First-principles data

Within DFT (PBEsol), substitutional Cu on the Nb site at the 1/2⟨111⟩ edge dislocation in Nb in Im-3m (Burgers vector 1/2⟨111⟩, line along ⟨112⟩, glide plane (110), one defect per 8.0 Å of line) is found to have a shortest bond length of Cu at the dislocation core of 2.53 angstrom, a net charge of Cu at the dislocation core from Löwdin population analysis of 0.64 e, a distance of the lowest-energy site from the dislocation core centre of 0.9 angstrom and an excess Voronoi volume of the lowest-energy site, evaluated in the undecorated dislocation core of -3.1 %. The reaction Ga(CH3)2* + H* → GaCH3* + CH4(g) (elimination from an adsorbed fragment; the group's CH3 leaves with the other site's H, and its Ga atom bonds to that site) at the two atoms of one dimer (Si-Ga(CH3)2 and Si-H) on 2×1-reconstructed Si(001) with all other surface sites terminated by H (2.36 nm² cell) was studied in HSE06-D3(BJ)//r²SCAN+rVV10 (remark: not checked against measurements), where its reaction energy ΔE with the products at infinite separation equals 0.98 eV, its reaction energy to the adsorbed products, before desorption equals 0.80 eV and its desorption energy of the gas-phase product equals 0.18 eV. The C-Mg pair ($\mathrm{C_{Si}}$–$\mathrm{Mg_{Si}}$) in beta-Si$_{3}$N$_{4}$ (in its lowest form at each charge) was studied in r2SCAN meta-GGA (remark: not checked against measurements), where its algebraically smallest eigenvalue of P$_{ij}$, the elastic dipole tensor, in the -2 charge state with E$_{F}$ at the valence-band edge (positive if the crystal expands) equals 0.9 eV, its intermediate principal value of the elastic dipole tensor (positive = expansive) for charge state -2, Fermi level at the VBM equals 4.3 eV and its largest elastic dipole eigenvalue at charge -2, Fermi energy at the valence-band maximum (positive if the lattice expands) equals 19.9 eV. Within r2SCAN meta-GGA, Ge_N-doped cubic BN (F-43m) at 1.56% N-site occupancy (1.3×10^21 cm^-3) (periodic array of neutral dopants, at the undoped r2SCAN lattice, site symmetry 3m, no spin-orbit coupling) (remark: not checked against measurements; another form is close in energy, and other methods may prefer it) is found to have a ratio of doped to undoped valence-band velocity, folding-corrected, at the level for one hole per dopant of 0.85, a surviving spectral weight of the unfolded band (VB, at the energy for 1 hole/dopant) of 83 %, a share of the band on Ge in the valence band at the level that one hole per dopant would reach of 1.1 % and a fraction of undoped valence-band states on the atom that the dopant replaces, at E$_{F}$ for one hole per dopant of 1.3 %. Within PW6B95-D3(BJ)//ωB97X-D3(BJ), the product complex of the gas-phase ligand exchange GaF3 + SnCl4 → GaClF2 + SnCl3F (singlet) (remark: not checked against measurements) is found to have an enthalpy relative to the separated reactants at 298 K of -104.4 kJ mol⁻¹. Within PBEsol on r²SCAN geometries, Mg migration by the vacancy mechanism in Ni3Si in Pm-3m (on Ni's site, paired with a vacancy of Ni) (remark: the same calculation in r2SCAN missed its lab check; an upper bound) is found to have an activation energy for diffusion with a frozen-in vacancy concentration of 0.98 eV. Within ωB97M-V/C-PCM//B3LYP-D4, the aqueous cleavage of the Si-Si bond of SiH2-Si on an edge of a ten-atom cage cut from silicon and capped with H, as on a (100) face (a cluster model of silicon) by water (helped by NH3) (3 further explicit waters, etchant at 1 mol/L, direct path with no adduct) (remark: this method missed its lab check) is found to have an effective activation Gibbs energy at 25 °C (maximum rise above the lowest preceding minimum, reactants included) of 79.6 kJ mol⁻¹ and a log10 of the per-bond transition state theory rate in s⁻¹ at 25 °C in 1 M etchant of -1.2. The W_Cu–W_Cu defect pair in Cu in Fm-3m (108-site supercell, 4.42 Å apart, on lattice sites 4.37 Å apart, sharing 2 host neighbours) was studied in RPBE on rescaled r²SCAN geometries (remark: the same calculation in r2SCAN missed its lab check on indium's pairs in Cu and Ag; the interaction reaches far, so further shells and periodic images may matter), where its binding energy of the complex (positive if association is favoured) equals 0.204 eV.